Simulation summary

According to r2SCAN + SOC, ZrP2S7 (space group Fddd) has a VB spin splitting of 0.00 meV, a valence-band spin-splitting constant of 0.00 eV Å, a conduction-band spin splitting of 0.00 meV and a CB spin-splitting coefficient α of 0.00 eV Å.
According to r2SCAN+U, W2NiLa2Ra2O12 (space group R-3m) has a total magnetic moment per atom of 0.11 μ_B/atom.